Simulation summary

* (101) face of α-cristobalite (SiO2) bearing 4.9 chlorine atoms per square nanometer, reaction BuSH → SBu* + H* (by S-H scission, opening one of the surface's Si-O bonds; BuSH = butanethiol), simulation cell cross-section 1.63 nm²: rev-vdW-DF2//r2SCAN+rVV10 (remark: r2SCAN+rVV10 missed its lab check on barriers; a lower path may exist) energy barrier with respect to the adsorbed state 1.94 eV, apparent activation energy relative to the separated reactants 1.58 eV
* otherwise bare Si(001)-2×1 surface with rebonded SB-type steps, reaction H* + H* → H2(g) (recombinative desorption) at two neighbouring rebonded atoms at a step's foot (Si-H and Ge-H), periodic surface cell, 4.73 nm²: HSE06-D3(BJ)//r2SCAN+rVV10 (remark: r2SCAN+rVV10 missed its lab check on barriers; a structure isn't fully relaxed; the steps were kept buckled, though a level form with spins is lower in some methods) forward reaction barrier, Ea,fwd 1.83 eV, activation energy of the reverse reaction starting from the adsorbed products 0.19 eV
* Si(111) terminated with one H per outermost Si atom, etch step (*Si)GeH(OH)2 + H2O(g) → *SiH + GeH(OH)3(g) (H2O breaking the last Ge-Si back bond), 1.15 nm^2 surface supercell: r2SCAN+rVV10 (remark: this method missed its lab check on barriers) reaction barrier with respect to the adsorbed reactant 1.76 eV, ETS relative to the separated reactants 1.34 eV, Ea,rev (from the adsorbed products) 1.46 eV
* hydroxylated monoclinic HfO2(-111), with 2.3 terminal OH and 2.3 bridging OH per nm², reaction O-H* + O-HfBr3* → (O)2HfBr2* + HBr (later ligand exchange; following O-H* + HfBr4 → O-HfBr3* + HBr; the grafted Hf is bonded to two O and one OH of the surface), 1.31 nm² cell: rev-vdW-DF2//r2SCAN+rVV10 (remark: r2SCAN+rVV10 missed its lab check on barriers; a lower path may exist; other bonds change too; the saddle may be that of another motion) forward reaction barrier, Ea,fwd 1.79 eV, activation energy of the reverse reaction starting from the adsorbed products 0.10 eV, max(Ej − Ei) over all states i and later states j of the reaction path, including the desorbed state 2.21 eV
* amorphous Si3N4 with 4.3 NH2 and 4.3 NH per nm², reaction NH2* + benzotriazole → C6H4N3* + NH3, 1.16 nm² cell: r2SCAN+rVV10 (remark: this method missed its lab check on barriers; its edge-sharing tetrahedra may be unusually reactive; one patch of a glass that a learned potential made; the saddle may be that of another motion; the slab has a lower form) energy barrier with respect to the adsorbed state 1.17 eV, apparent activation energy relative to the separated reactants 0.09 eV